| crystal | space group | case | method | remark | result | expt. |
|---|---|---|---|---|---|---|
| tetragonal Ta2Co | I4/mcm | -3% biaxial (001) strain at constant perpendicular cell length | HSE06 | - | lowest optical phonon at the zone centre (negative if imaginary) 113.5 cm⁻¹ | - |
| NbRu2Ti | Fm-3m | - | r2SCAN | - | formation energy -0.54 eV/atom | - |
| monoclinic KAgMgS2 | P2/c | - | PBEsol | doubtful | hole mass (harmonic mean over directions) 0.707 m_e | - |
| cubic RuGe | Pm-3m | - | LDA | - | longitudinal speed of sound in a polycrystal 5.803 km/s; transverse speed of sound in a polycrystal 2.821 km/s; elastic Debye temperature 399.1 K | - |
| BaGeAs2O8 | C2/m | - | QSGW | - | computed smallest direct gap 7.340 eV | - |
| Pb2CrSbO6 | C2/m | - | optPBE-vdW | - | magnetic moment 0.30 μB/atom | - |
| orthorhombic RuC4O4 | Ibam | - | HSE06 | - | computed band gap 3.02 eV | - |
| hexagonal Hf2ZrVN4 | P-6m2 | - | TM | - | formation energy -1.56 eV/atom | - |
| rhombohedral Hf2B | R-3m | - | r²SCAN+rVV10+SOC | - | formation energy -0.52 eV/atom | - |
| orthorhombic Pb3ZnSTeSe2 | Amm2 | - | PBEsol | doubtful: it relaxed to a cell whose proportions differ from the given one's by over 8% | hole mass (harmonic mean over directions) 0.218 m_e; highest zone-centre vibration of the computed cell 222.4 cm⁻¹; energy of mixing from Pb3ZnSTe3 and Pb3ZnSSe3 in the Amm2 structure 29.11 meV/atom | - |
| monoclinic InBiO4 | P2/c | under biaxial strain of +3% in the (001) plane | HSE06 | - | computed smallest direct gap 1.115 eV; energy relative to the unstrained cell 16.16 meV/atom; mean in-plane stress, positive in tension 6.351 GPa | - |
| hexagonal ZnTe | P6_3mc | at a pressure of 4 GPa | GW (G0W0@r²SCAN) | - | computed band gap 2.81 eV | ZnTe (cubic, F-43m) at ambient pressure: band gap = 2.25 eV (300 K) |
| orthorhombic CaLaNi2Si4 | Amm2 | under biaxial strain of +1% in the (100) plane | PBEsol | - | lowest optical phonon at the zone centre (negative if imaginary) 115.4 cm⁻¹ | - |
| hexagonal MgSn2 | P-62m | - | LDA | doubtful | density of states within about 0.2 eV of the Fermi level 0.456 states/eV per atom | - |
| triclinic SICl | P1 | at the lattice parameters of SeICl | GW (G0W0@HSE06) | - | computed smallest direct gap 3.512 eV | - |
| tetragonal BaMg2PtSi | I4mm | - | r2SCAN | - | resistivity from phonons at 300 K (in the basal plane) 40.04 μΩ cm; resistivity from phonons at 300 K (along c) 10.89 μΩ cm; electron-phonon coupling constant λ 0.285; electrons' mean free path at 300 K 11.13 nm | - |
| Na2LaBiTe2S2 | P2/m | - | r2SCAN | doubtful | electron effective mass 0.26 m_e | - |
| Ta3Zn | Pm-3n | - | BEEF-vdW | - | density of states within about 0.2 eV of the Fermi level 1.356 states/eV per atom | - |
| monoclinic Cd3Ga3Sb3Se2S | Cm | - | HSE06 | - | volume 28.4 Å³/atom | - |
| orthorhombic Ti3MoC3N | Amm2 | - | WC | - | computed band gap 0.00 eV | - |
| Mg2PdH4 | I4/mmm | - | HSE06 | - | elastic constant C33 178.8 GPa; elastic constant C44 33.55 GPa; Poisson's ratio (Hill average) 0.286; longitudinal speed of sound in a polycrystal 5.403 km/s; transverse speed of sound in a polycrystal 2.958 km/s; elastic Debye temperature 469.2 K | - |
| orthorhombic Ta3Rh5 | Cmmm | under biaxial strain of -0.8% in the (001) plane | HSE06 | - | lowest optical phonon at the zone centre (negative if imaginary) 102.3 cm⁻¹ | - |
| PtLiAgSb | F-43m | on the lattice of PtPdAgSb | LAK | - | density of states within about 0.2 eV of the Fermi level 0.289 states/eV per atom; mean Fermi velocity 8.607 10⁵ m/s | - |
| rhombohedral Al3B2P3As2 | R3m | - | MACE-MPA-0 (machine-learned potential) | - | shear modulus (Hill average) 41.54 GPa; Young's modulus (Hill average) 109.1 GPa; elastic constant C11 157.5 GPa; elastic constant C12 73.39 GPa; elastic constant C13 56.86 GPa; elastic constant C33 189.6 GPa | - |
| monoclinic CaN2Cl2 | C2/m | +2.4% biaxial (001) strain at constant perpendicular cell length | rVV10 | - | computed smallest direct gap 5.379 eV | - |
| orthorhombic YSc2InN4 | Pmm2 | under biaxial strain of +1% in the (010) plane | SevenNet-0 (machine-learned potential) | - | energy relative to the unstrained cell 2.363 meV/atom; mean in-plane stress, positive in tension 2.930 GPa | - |
| tetragonal PdNiSn2 | P4/mmm | - | r2SCAN | - | density of states within about 0.2 eV of the Fermi level 0.492 states/eV per atom; mean Fermi velocity 6.406 10⁵ m/s; Drude plasma energy (mean over directions) 6.511 eV; Drude plasma energy (in the basal plane) 6.447 eV; Drude plasma energy (along c) 6.638 eV; resistivity times mean free path, ρλ (mean over directions) 9.809 10⁻¹⁶ Ω m² | - |
| Hf2CrPd | Fm-3m | - | mTASK | - | density of states within about 0.2 eV of the Fermi level 0.453 states/eV per atom; mean Fermi velocity 3.393 10⁵ m/s | - |
| Li8Al | I4/mmm | - | SevenNet-l3i5 (machine-learned potential) | doubtful: it relaxed to a cell whose proportions differ from the given one's by over 8% | formation energy -0.05 eV/atom | - |
| tetragonal CsNaCdSnS4 | I-4 | - | SCAN | - | electron effective mass 0.32 m_e | - |
| NaCl | - | under biaxial strain of +1.6% in the (110) plane | GW (G0W0@LDA) | - | computed smallest direct gap 7.959 eV | unstrained NaCl (NaCl type, Fm-3m): band gap = 8.5 eV |
| Sc2AlN3 | Pmmn | - | PBEsol | doubtful | lowest optical phonon at the zone centre (negative if imaginary) 110.4 cm⁻¹ | - |